1. tetragonal CaHfNbIr2 [I-4m2]: DFT-r2SCAN L* value 70, CIE a* 2, CIELAB b* 1, metric chroma C*ab 2
2. Ag3Zn2Ga4 [P3m1]: DFT-r2SCAN unscreened Drude plasma energy 7.32 eV, minimum unscreened ħω_p over polarizations 6.41 eV, position of the lowest plasmon resonance 11.71 eV, plasmonic FOM (−Re ε/Im ε) at 633 nm 1.2, opaque-surface solar absorptance α_sol 17 %, visible light transmittance of a 10 nm film 13 %